First-principles data

Oxygen in an interstitial position (O_i) in InP (neutral) was studied in hybrid DFT (HSE06) (remark: rough, as an atom is too loosely held to be harmonic), where its O self-force constant along the softest principal axis equals 0.8 eV/Å², its on-site force constant of O along the intermediate principal axis equals 3.4 eV/Å² and its on-site force constant of O along the stiffest direction equals 45.5 eV/Å².